Simulation summary

Calculations on the 119Sn Mössbauer spectrum of tetragonal CoSn2 (cobalt distannide) (I4/mcm) with r²SCAN yield an isomer shift against CaSnO3 or SnO2 (Sn) of 2.02 mm/s, a quadrupole splitting (Sn) of 0.87 mm/s, a field gradient Vzz (Sn) of -10.4 ×10²¹ V/m² and a field gradient's asymmetry (Sn) of 0.10.
With r²SCAN, we obtain for the 119Sn Mössbauer spectrum of hexagonal YScZn2Sn2 (P63/mmc) an isomer shift against CaSnO3 or SnO2 (Sn) of 1.71 mm/s, a quadrupole splitting (Sn) of 0.14 mm/s, a field gradient Vzz (Sn) of -1.70 ×10²¹ V/m² and a field gradient's asymmetry (Sn) of 0.00.